Simulation summary

With PBEsol + a Boltzmann size-effect model, we obtain for B2 ScCu in Pm-3m (averaged over orientations, single crystal with fully diffuse surfaces) (remark: not checked against measurements; its bulk resistivity comes from a calculation that missed its lab check) a square-wire resistivity at 295 K and 5 nm linewidth of 40.2 μΩ-cm, a square-wire resistivity at 295 K and 10 nm linewidth of 30.2 μΩ-cm, a square-wire resistivity at 295 K and 20 nm linewidth of 25.4 μΩ-cm and a square-wire resistivity at 295 K and 50 nm linewidth of 22.8 μΩ-cm.
With r²SCAN+rVV10, we obtain for cation–anion codoped Pca2₁ Hf0.5Zr0.5O2 (La on 6.25% of cation sites, F on 3.12% of anion sites) (stress-free, one quasi-random Hf15Zr15La2O62F2 cell) an effective coordination number around La of 6.9, a mean bond length at La sites of 2.371 angstrom, an effective coordination number around Hf of 6.7, a mean bond length at Hf sites of 2.136 angstrom, an effective coordination number around Zr of 6.6 and a mean bond length at Zr sites of 2.145 angstrom.
With GGA-PBEsol, we obtain for anatase TiO2 with 2 Sb for Ti and 2 N for O in 8 formula units (lowest arrangement found, stress-free, space group Pm, the ideal anatase cell's axes a ≤ b) (remark: the same calculation in PBEsol on the r2SCAN+rVV10 structure missed its lab check) an ε∞,aa of 6.88, an ion-clamped dielectric constant along b of 6.11 and a c-axis electronic dielectric constant of 6.45.
Calculations on LaRu3Si2 in P6/mmm (r2SCAN structure) with LAK + Boltzmann transport with a constant relaxation time (remark: the same calculation in r2SCAN missed its lab check on Hall coefficients for a constant mean free path; the mean Hall coefficient's sign depends on the scattering that is assumed; so anisotropic that a polycrystal's value can lie far from the mean) yield a normal Hall coefficient at 295 K (low field along a, negative for n-type conduction) of 7.12 ×10⁻¹⁰ m³/C, a RH (ordinary, B → 0, B ∥ c, T = 295 K, negative if electron-like) of -22.5 ×10⁻¹⁰ m³/C and a direction-averaged initial slope dρ_H/dB of the ordinary Hall resistivity at 295 K (negative if electron-like) of -2.74 ×10⁻¹⁰ m³/C.